Calculated properties

r2SCAN+rVV10 with HSE06 band edges gives N on Se's site in wurtzite CdSe (P63mc) (remark: a further charge may be stable; this method missed its lab check) a highest stable charge of 0.00 e and a lowest stable charge of -1 e.